Computed values

Ga5InSr3Ba2 in P-6m2, Cd(Ga) defect (3-fold site), 1 out of 20 / HSE06 / mean density of states in a window of roughly ±0.4 eV centred on E_F 0.477 states/eV per atom